[r2SCAN meta-GGA] NiNbSi (F4̄3m, #216), Ta on the Nb site, 1 in 8 (remark: doubtful: it includes the strain energy of another functional's geometry): ΔE_sub = 0.13 eV